Computed values

Task: estimate the r2SCAN+rVV10 result for the band of the symmetric C-H stretch of CH3 bonded to N (one mode per cell) at the reacting site before the step O-Hf(NEtMe)(OH)2* + H2O → O-Hf(OH)3* + HNEtMe (earlier: Hf(NEtMe)4 binds at O-H and loses NEtMe as HNEtMe, then H2O replaces the grafted group's NEtMe with OH, releasing HNEtMe (twice)) on (101)-oriented alpha-cristobalite SiO2 with 4.9 Q3 Si-OH surface sites per nm² (cell area 1.6 nm²) (remark: such values missed their lab check in r2SCAN+rVV10).
Answer: harmonic wavenumber 2950 1/cm, anharmonic frequency (Morse estimate) 2820 1/cm and harmonic band position after H → D exchange 2118 1/cm